First-principles data

According to r²SCAN, RbLiPbF6 [P-31c] has a volume of 17.6 Å³ per atom.

According to r²SCAN, YPd3Sn2 [P6_3/mmc] has a mean Bader basin volume (Y) of 15.2 Å³, a mean Bader basin volume (Pd) of 20.1 Å³ and a mean Bader basin volume (Sn) of 20.1 Å³.

At the HSE level, Ce2YTiN5 [Cmc2_1] shows a calculated least direct gap of 2.30 eV and a calculated band gap with spin-orbit coupling of 2.21 eV.

At the r²SCAN+U level, NH4Cu(HSeO3)2Cl [Pnma] shows a quadrupole coupling size (Cl) of 5.54 MHz and a highest NQR line (Cl) of 3.02 MHz.

At the r²SCAN level, ScZnGa [P-6m2] shows a states at the Fermi level per eV per atom of its element (Sc 3d) of 1.16, a states at the Fermi level per eV per atom of its element (Zn 3d) of 0.019, a states at the Fermi level per eV per atom of its element (Ga 4s) of 0.009 and a states at the Fermi level per eV per atom of its element (Ga 4p) of 0.24.

According to r²SCAN, MoZnAl2 [I4/mmm] has an interband ε2 (0.5 eV) of 3.1, an interband ε2 (0.75 eV) of 4.8, an interband ε2 (1 eV) of 7.8, an interband ε2 (1.25 eV) of 8.5, an interband ε2 (1.5 eV) of 8.8 and an interband ε2 (2 eV) of 12.

According to r²SCAN, La2O2Te [P6_3/mmc] has an energy above hull of 115 meV/atom, a cohesive energy of 6.35 eV/atom, a density of 6.39 g/cm³ and a formation energy with spin-orbit coupling of -3.185 eV/atom.

According to r²SCAN, AgZrTiS4 [Imm2] has a quadrupole coupling size (Ti) of 16.2 MHz and a highest NQR line (Ti) of 3.34 MHz.

At the r²SCAN level, YPtSn3 [I4mm] shows a mean Bader charge (Y) of 1.68 e, a mean Bader charge (Pt) of -1.43 e and a mean Bader charge (Sn) of -0.08 e.

At the r²SCAN+rVV10 level, Ba3Pd2Sb4 [C2/m] shows a states at the Fermi level of 0.39 per eV per atom.

According to r²SCAN, LaTa3O9 [Pnma] has a bulk modulus of 189 GPa.

According to r²SCAN, Sc8P4S3 [C2/m] has an interband ε2 (0.5 eV) of 43, an interband ε2 (0.75 eV) of 20, an interband ε2 (1 eV) of 20, an interband ε2 (1.25 eV) of 12, an interband ε2 (1.5 eV) of 8.2 and an interband ε2 (2 eV) of 5.1.